1. Sc5PS4 in Immm, (010) surface, 10.3 Å film: DFT-HSE06 (remark: doubtful: it includes the strain energy of another functional's geometry) surface energy σ 0.6 J/m2